Simulation summary

According to r2SCAN+rVV10, a surface Mo atom (bonded to 10 Mo, and to O of the adsorbate; 0.2 Å above the adsorbate-free surface's top heavy atom; one of 2 alike) beside intact adsorbed W(CO)6 on bare Mo(110) (coverage 0.89 per nm²) (remark: partly dissociated, with a bond stretched by over 18%) has a shortest bond length Mo-Mo of 2.60 Å, a longest bond length Mo-Mo of 3.19 Å and a bond length Mo-O (to the adsorbate) of 2.37 Å.